Computed values

compound, system, method, remark, A_iso(¹¹⁵In) [MHz], principal ¹¹⁵In hyperfine coupling constant of least magnitude [MHz], ¹¹⁵In HFCC (intermediate-magnitude principal component) [MHz], A_max(¹¹⁵In) (hyperfine principal value of largest magnitude) [MHz]
low-density amorphous InGaZnO4 (4.75 g/cm³), "In atom (neighbours O at 2.06, 2.11, 2.11, 2.20 and 2.23 Å; nearest metal Ga at 3.02 Å; 2.31 Å from the defect) at an O vacancy (charge +1; the missing O was bonded to 2 In and 1 Ga; nearest metals Ga at 1.7 Å, In at 2.3 Å, In at 2.3 Å, Ga at 3.3 Å and Zn at 3.3 Å)", HSE06 on r²SCAN geometries, not checked against measurements; a learned potential made the glass; this method's Ga and In couplings were 30 to 70% too small in two measured radicals; the isotropic part lacks core polarization; this form is never the stable one in HSE06, 271, 266, 267, 281